At the rev-vdW-DF2 level, SiBr$_3$Cl(ads) → SiBr$_3$(ads) + Cl(ads) on clean Si-terminated ZrSi$_2$(021), axes c < a < b (remark: DFT didn't follow the whole path) shows a length of the breaking Cl-Si bond in the transition state of 2.06 Å, a magnitude of the TS imaginary frequency with the slab atoms held fixed of 60 1/cm, a q$_{Bader}$(ads) at the TS of -0.18 e and a ΔZPE‡ (forward) of -0.02 eV.